{"compound": "CrOCl(NH2) + O channel of gas-phase CrO2Cl(NH2) dissociation", "method": "CCSD(T)//ωB97X-D3(BJ)", "remark": "not checked against measurements; some of this molecule's thresholds have a large triples correction", "bond cleavage energy at 0 K [eV]": 4.99}
{"compound": "bare C54 TiSi2(001) surface", "system": "tricarbonyl(trimethylenemethane)ruthenium adsorbed on a full inhibitor layer of (dimethylamino)trimethylsilane (bound by SiMe3(NMe2) → SiC3H9* + C2H6N*; 1.3 per nm²), less one molecule per cell,, 1.57 nm² surface unit cell, gas-phase pressure of 10 Pa", "method": "transition-state theory on rev-vdW-DF2//r2SCAN+rVV10", "remark": "not checked against measurements; the adsorbed molecule has taken so much charge that it has all but reacted; the slab has a lower form; with estimated vibrations", "log10 of the equilibrium fractional coverage by the intact molecule at 250 °C, ignoring reactions": 0.0}
{"compound": "alpha-Al2O3", "space_group": "R-3c", "system": "Be_{Al}, off-centre Be configuration, q = +3, n_def = 1 × 10^20 cm^-3, phonon–electron scattering omitted, directional avg.", "method": "HSE06 (partly with r2SCAN force constants) + T-matrix and Boltzmann transport", "remark": "the same calculation in r2SCAN missed its lab check on dopants that give free carriers; the defect's scattering is probably a little low", "lattice thermal conductivity κ_L at 200 K [W m⁻¹ K⁻¹]": 45.5, "lattice thermal conductivity κ_L at 400 K [W m⁻¹ K⁻¹]": 20.7, "lattice thermal conductivity κ_L at 600 K [W m⁻¹ K⁻¹]": 14.2}
{"compound": "180° domain wall on (100) in polar orthorhombic (Pca21) HfO2", "system": "with the tetragonal pattern reversed and the polar layers in register, strained across the polar axis by 0% along a and +3% along b", "method": "LDA on r2SCAN+rVV10 geometries", "remark": "not checked against measurements", "E_DW [mJ/m²]": 301.4, "energy barrier for rigid translation of the entire wall by one step, O crossing the cation plane [mJ/m²]": 25.6}
{"compound": "gaseous RuH2(cod)(CO)2", "system": "cod: 1,5-cyclooctadiene", "method": "ωB97X-D3(BJ)", "dipole moment [D]": 3.86}
{"compound": "Al(C2H5)2Cp adsorbed on Al/Co-terminated CoAl(110)", "method": "detailed balance with unit sticking on r2SCAN+rVV10//rev-vdW-DF2", "remark": "the same calculation in rev-vdW-DF2 missed its lab check on binding energies; the slab's lower magnetic state isn't used", "log10 of the desorption rate constant in s⁻¹ at 200 °C": -17.4, "log10 of the desorption rate constant in s⁻¹ at 300 °C": -10.8, "log10 of the desorption rate constant in s⁻¹ at 400 °C": -6.1}
{"compound": "CoSi2", "system": "close-packed A-step edge (square microfacet) on the (111) face, fluorite structure, unreconstructed, full Si-Co-Si trilayer termination, single-layer step on vicinal (113), terrace width 5.4 Å, most stable edge in PBEsol at midpoint chemical potentials, lowest-coordinated edge atom 5-fold Si, 1 excess Si per period relative to bulk and terraces", "method": "GGA-PBEsol", "remark": "such dipoles came out smaller than the few measured ones", "step dipole per period along the edge (positive values lower the work function) [D]": 0.252}
{"compound": "polar orthorhombic (Pca21) Hf0.75Zr0.25O2 with uncompensated vacancies on 4.69% of the O sites", "system": "stress-free, one quasi-random Hf24Zr8O61 cell, uniform polarization reversal with oxygen crossing the cation planes, through Pbcm", "method": "LDA", "remark": "the same calculation in r2SCAN+rVV10 missed its lab check; real films switch at far lower fields", "intrinsic coercive field for forward switching, from the steepest slope of the energy path [MV/cm]": 14.9, "intrinsic coercive field for backward switching, from the steepest slope of the energy path [MV/cm]": 13.7}
{"compound": "surface reaction CCHCHCCCO_ads → CCHCHCC_ads + CO_ads over Rh(211)", "method": "RPBE//rev-vdW-DF2", "activation energy from the adsorbed reactant [eV]": 0.05}
{"compound": "one H2O molecule on free-standing pristine monolayer InSe", "system": "at the transition state for permeation", "method": "r2SCAN+rVV10", "remark": "bonds of the sheet break open", "harmonic vibrational wavenumber ν̃ of the guest, 7th highest mode, host atoms frozen [cm⁻¹]": 403, "harmonic vibrational wavenumber ν̃ of the guest, 8th highest mode, host atoms frozen [cm⁻¹]": 210}
{"compound": "Hf0.5Zr0.5O2:Sn (Pca2₁, Sn on 12.5% of cation sites)", "system": "cell relaxed to zero stress, single Hf14Zr14Sn4O64 SQS, all units switched together through Pbcm, oxygen penetrating the cation planes", "method": "GGA-PBEsol", "remark": "not checked against measurements", "barrier height for polarization switching [meV per formula unit]": 150.0, "end-point energy difference of the switching path (final minus initial) at fixed dopant arrangement [meV per formula unit]": 0.7, "P_sp (half the switching charge along c) [μC/cm²]": 70.8}
{"compound": "diamond (C)", "system": "B_{C}-Al_{C} pair, charge 0, C3v symmetry, atom: the defect's B, with 3 C and 1 Al as neighbours", "method": "r²SCAN", "maximum eigenvalue of the atom's 3×3 on-site Hessian block (all other atoms frozen) [eV/Å²]": 42.7, "on-site IFC (intermediate axis, other atoms fixed) [eV/Å²]": 41.9, "minimum principal value of the onsite force-constant tensor Φ_ii (all other atoms clamped) [eV/Å²]": 30.5}
{"compound": "gas-phase reaction Cu(hfac)(PEt3) → Cu(hfac) + PEt3", "system": "hfac: hexafluoroacetylacetonato", "method": "ωB97M(2)//PBE0-D3(BJ)", "remark": "this method missed its lab check", "bond dissociation enthalpy at 298 K [kJ mol⁻¹]": 219.6}
{"compound": "pristine surface of amorphous InGaZnO4", "system": "surface Zn atom (bonded to 3 O, and to N of the adsorbate; 1.6 Å below the adsorbate-free surface's top heavy atom) beside intact adsorbed In(NMe2)3, θ = 0.86 nm⁻²", "method": "PBEsol ΔSCF on r2SCAN+rVV10 geometries", "remark": "its lab check passed, but had no case like this; one small patch, and a learned potential made the glass", "Zn 2p3/2 relative binding energy (substrate line set to zero) [eV]": 0.25}
{"compound": "Si3H8 on Si/Ti-terminated Ti5Si3(0001)", "method": "RPBE//rev-vdW-DF2", "remark": "the same calculation in rev-vdW-DF2 missed its lab check; its magnetic state may differ from rev-vdW-DF2's; the program warned about an electronic state", "adsorbate binding energy (negative = attractive) [eV]": -1.47, "formation energy ΔE_f with respect to gaseous SiH4 and H2 [eV]": -1.27}
{"compound": "ZrF4 in the amorphous phase", "system": "reaction Zr* + 4 F* → Zr vacancy + ZrF4(g) at a top Zr atom (originally bonded to 6 F), A = 1.39 nm² per surface cell", "method": "ωB97M-V//r2SCAN+rVV10", "remark": "not checked against measurements; one site of one small amorphous model", "etch product desorption energy [eV]": 2.97}
{"compound": "germanium (space group Fd-3m) substitutionally doped with bismuth to 3.4×10²⁰ atoms/cm³ (0.781 atomic percent)", "system": "periodic dopants in the neutral charge state, undoped r2SCAN lattice vectors, spin-orbit effects omitted, bottom of the conduction band taken at L", "method": "r²SCAN", "remark": "not checked against measurements", "VBM shift upon doping, with host-core alignment [eV]": -0.021, "spectral weight retained by the valence band edge [%]": 99, "percentage contribution of bismuth to the valence band maximum (VBM) [%]": 1.0, "shift of the conduction band minimum on doping, referenced to the host atomic cores [eV]": -0.044, "band-unfolding weight of the CBM state [%]": 96, "percentage contribution of bismuth to the conduction band minimum (CBM) [%]": 1.7}
{"compound": "reaction SiH4* + Cl* → SiH3* + HCl* on Mo/Si-terminated tetragonal MoSi2(110)", "method": "RPBE//rev-vdW-DF2", "remark": "not checked against measurements", "ΔE_r (each adsorbed species calculated separately) [eV]": 1.12}
{"compound": "chromium–gallium neutral-atom pair in isolation", "system": "lowest-energy state found, classical scattering from the repulsive branch, as a function of c.m. collision energy", "method": "scalar-relativistic r2SCAN", "remark": "not checked against measurements", "momentum-transfer cross section at 100 eV [Å²]": 3.59, "momentum-transfer cross section at 300 eV [Å²]": 2.16, "momentum-transfer cross section at 1000 eV [Å²]": 1.10, "momentum-transfer cross section at 3000 eV [Å²]": 0.571}
{"compound": "a regular O atom near the interface of amorphous HfO2 on amorphous In2O3", "system": "6.5 Å into the amorphous In2O3 from interface 2, total charge +1, reaction: O-H → H on another O, sought towards the channel's middle", "method": "r²SCAN", "remark": "one path at one site in one model; may include a change elsewhere in the stack; not checked against measurements", "reaction energy, ΔE [eV]": -0.88}
{"compound": "aqueous oxidation of the Ge-Ge bond of GeH2(GeH3)-GeH3 (a cluster model of germanium) by H2O2 with HF", "system": "3 additional explicit water molecules, 1 M preassociated etchant, single-step oxidation", "method": "ωB97M-V/SMD//B3LYP-D4", "remark": "this method missed its lab check", "electronic energy of the pre-reaction complex with respect to the separated reactants [kJ mol⁻¹]": -20.9, "electronic energy of the exit-channel complex relative to the separated-reactant asymptote [kJ mol⁻¹]": -386.7}
{"compound": "Rh dissolved interstitially in amorphous silicon nitride SiN:H with 20% H", "system": "E_F − E_VBM = E_g/2", "method": "r2SCAN+rVV10 on r2SCAN geometries", "remark": "not checked against measurements; the glass is a bond-switching model; no lower charge was tried", "charge state with the lowest formation energy [e]": -1}
{"compound": "zincite (ZnO)", "system": "V_{O}-F_{O} pair, charge +1, atom: F with 4 Zn at 2.14 to 2.32 Å, part of the defect", "method": "r²SCAN", "ground-state partial charge on fluorine from Bader analysis [e]": -0.80}
{"compound": "AlH(CH3)2I* + TiI3* -> Ti(CH3)I3* + AlH(CH3)I* on Al-terminated Al3Ti (110)", "method": "optB88-vdW//rev-vdW-DF2", "remark": "the same calculation in rev-vdW-DF2 missed its lab check; a bond is so stretched that an adsorbate may be little more than its pieces", "activation barrier from reactants adsorbed at infinite separation [eV]": 0.60}
{"compound": "Mo", "space_group": "Im-3m", "system": "suspended (110)-oriented film, 0.67 nm in thickness,, 3 atomic layers thick, top surface covered by an ordered hydrogen overlayer at 7.1 atoms nm⁻², T = 300 K, current ∥ [001]", "method": "r²SCAN", "remark": "not checked against measurements", "Sharvin conductance per width G_Sh/W at a Fermi-level offset of -0.2 eV [G₀/nm]": 10.5, "Sharvin conductance per width G_Sh/W at a Fermi-level offset of -0.1 eV [G₀/nm]": 10.2, "Sharvin conductance per width G_Sh/W at a Fermi-level offset of +0.1 eV [G₀/nm]": 11.0, "Sharvin conductance per width G_Sh/W at a Fermi-level offset of +0.2 eV [G₀/nm]": 11.1}
{"compound": "NiSi", "space_group": "Pnma", "system": "Ga_{i}", "method": "r²SCAN", "remark": "not checked against measurements; it pushes an atom of Ni off its site", "Ga defect formation energy (reference: elemental bulk Ga) [eV]": 2.73}
{"compound": "gas-phase reaction GeH3(OMe) → GeH2(OMe) + H", "method": "r2SCAN-D4//PBE0-D3(BJ)", "bond dissociation enthalpy at 298 K [kJ mol⁻¹]": 332.7}
{"compound": "a-Si3N4 with an areal density of 4.3 per nm² for NH2 and 4.3 per nm² for NH", "system": "reaction RuCpEt(CO)2 → Ru(C5H5)Et(CO)* + CO (RuCpEt(CO)2 = dicarbonyl(cyclopentadienyl)(ethyl)ruthenium) at a full inhibitor layer of acetylacetone (enol) (bound by Hacac + NH2* → C5H7O2* + NH3; 3.4 per nm²), slab cell with a surface area of 1.16 nm²", "method": "optB88-vdW//r2SCAN+rVV10", "remark": "not checked against measurements; a structure isn't fully relaxed; from a constrained structure, not a true saddle; its edge-sharing tetrahedra may be unusually reactive; one patch of a glass that a learned potential made; the slab has a lower form", "saddle-point energy relative to the isolated reactants [eV]": 6.72, "activation barrier relative to the adsorbed state [eV]": 7.55, "change in transition-state energy due to the inhibitor (inhibited − uninhibited, most favorable site on each) [eV]": 5.55}
{"compound": "freestanding 2H-phase MoS2 monolayer with one Mo atom replaced by Re under 4% in-plane biaxial tension", "method": "r2SCAN+rVV10+SOC", "remark": "depends on the cell's size; such values missed their lab check", "(0/+) defect level above the top of the valence band [eV]": 0.40, "(0/+) defect level below the bottom of the conduction band [eV]": 0.48, "defect level ε(+1/0) with respect to the vacuum level [eV]": -5.50}
{"compound": "ZB GaAs", "system": "Ca_{Ga}, charge -1, defect conc. 1E20 cm-3, w/o free-carrier scattering", "method": "HSE06 (partly with r2SCAN force constants) + T-matrix and Boltzmann transport", "remark": "the same calculation in r2SCAN missed its lab check on dopants that give free carriers; the defect's scattering is probably a little low; from a small supercell, whose images affect the defect strongly", "κ_L reduction at 300 K [%]": 52, "Δ(1/κ) at 300 K [m K/kW]": 24}
{"compound": "Al(CH3CH(CH2)CH3)3Cl* decomposition to Al(CH3CH(CH2)CH3)3* + Cl* on the Al termination of RuAl(100)", "method": "harmonic transition-state theory on optB88-vdW//rev-vdW-DF2", "remark": "the same calculation in rev-vdW-DF2 missed its lab check on barriers", "log10(k_1/s⁻¹), forward step, T = 200 °C": 4.2, "log10(k_1/s⁻¹), forward step, T = 300 °C": 5.8, "log10(k_1/s⁻¹), forward step, T = 400 °C": 6.9, "log10(k_rev/s⁻¹) at 300 °C, per site at unit coverages": 7.0}
{"compound": "amorphous oxide with a metal composition of In:Ga:Zn = 2:1:1", "system": "H atom (of a hydroxyl; nearest O at 1.007 and 1.68 Å; its O has Ga at 1.87 Å (which has 4 O), In at 2.15 Å (4 O)) at an O vacancy holding two H (charge +2; as one H on metal and a hydroxyl; the missing O was bonded to 1 In, 1 Ga and 2 Zn; nearest metals In at 1.8 Å, Zn at 2.0 Å, Zn at 2.2 Å, Ga at 2.4 Å and Zn at 3.6 Å)", "method": "LAK on r2SCAN geometries", "remark": "such values missed their lab check, which had only other elements; a learned potential made the glass", "C_Q (e²qQ/h) of ²H [MHz]": 0.174, "quadrupole asymmetry parameter η": 0.13}